Computed values

According to rev-vdW-DF2, MgSnO2 (space group P4/nmm) has a density of 4.173 g/cm³, a mean distance to the nearest neighbour of 2.125 Å, a lattice constant a of 3.941 Å, a lattice constant c of 8.968 Å and a mean distance from the Mg site to its 4 nearest neighbours of 1.976 Å.
At the PBE level, LiLaTi2O6 (space group P4/mmm) shows a density of 4.753 g/cm³, a mean distance to the nearest neighbour of 2.089 Å, a lattice constant a of 3.873 Å, a lattice constant c of 7.863 Å and a mean distance from the Li site to its 12 nearest neighbours of 2.809 Å.
According to PBE, Ba2ZrTiO6 (space group Fm-3m) has a density of 6.029 g/cm³, a mean distance to the nearest neighbour of 2.199 Å, a lattice constant a of 8.250 Å and a shortest distance from Ti to another atom of 2.005 Å.
At the PBE level, CaPbS2 (space group P4/mmm) shows a density of 5.095 g/cm³, a mean distance to the nearest neighbour of 2.936 Å, a lattice constant a of 4.157 Å, a lattice constant c of 5.872 Å and a mean distance from the S site to its 6 nearest neighbours of 2.938 Å.